Computed values

Al3GaBAs5 in R3m, substitutional silicon on the gallium site (Si_Ga), site fraction 1/4; DFT-r2SCAN; unit cell dimension a 3.906 Å; unit-cell edge length c 47.66 Å; average bond length at the dopant site (4 nearest neighbors) 2.374 Å; per-atom volume change ΔV/V0 -0.480 %